Simulation summary

| Compound | Space group | Theory | Remark | Result |
|---|---|---|---|---|
| Pm-3n V3Sn(100) on P4/mbm Nb3Si2(100) | - | r2SCAN+rVV10 | - | work of separation 4.09 J/m²; shortest distance across 2.41 Å; contact potential 0.271 eV |
| cubic Ag(110) on top of orthorhombic ZrO2(110), fit 2 | - | r2SCAN+rVV10 | this method failed a lab check: work of separation | work of separation 1.04 J/m² |
| 2D heterostructure CdCl2/GaSe | - | r2SCAN+rVV10 | - | binding energy 10.3 meV/Å²; spacing 3.50 Å; interface dipole -0.0303 eV |
| P-3m1 La2O3(01-11) on I41/amd YPO4(100) | - | r2SCAN+rVV10 | - | work of separation 1.29 J/m²; shortest distance across 2.15 Å; interface dipole -1.34 eV |
| cubic FeCo(110) on top of cubic MgO(100) | - | r2SCAN+rVV10 | - | shortest distance across 2.16 Å; interface dipole 2.16 eV |
| orthorhombic WP2(021) on top of cubic TiN(100), fit 2 | - | r2SCAN+rVV10 | - | work of separation 1.69 J/m²; shortest distance across 2.52 Å; contact potential 2.41 eV |
| hexagonal Zn3Co | P63/mmc, No. 194 | r²SCAN | - | volume 12.8 Å³ per atom |
| cubic GaP(110)/tetragonal CdZnTe2(100) [zincblende (110)] | - | r2SCAN+rVV10 with HSE06 band edges | - | valence offset (film less substrate) -0.194 eV; conduction offset (film less substrate) 0.489 eV |
| cubic GeTe(100) on top of tetragonal PrOBr(001) | - | r2SCAN+rVV10 | - | work of separation 0.378 J/m²; shortest distance across 3.21 Å; interface dipole 0.0434 eV |
| Fm-3m RbCl(110) on Fd-3m Ge(110), fit 2 | - | r2SCAN+rVV10 with HSE06 band edges | - | valence offset (film less substrate) -4.51 eV; conduction offset (film less substrate) 1.11 eV |
| Fm-3m Li2O(111) on Pnma Sr2Sn(100) | - | r2SCAN+rVV10 | - | work of separation 0.594 J/m²; shortest distance across 2.47 Å; interface dipole -1.47 eV |
| F-43m LuNiSb(100) on Fm-3m PbSe(100), fit 2 | - | r2SCAN+rVV10 with HSE06 band edges | - | valence offset (film less substrate) 0.778 eV; conduction offset (film less substrate) 0.811 eV |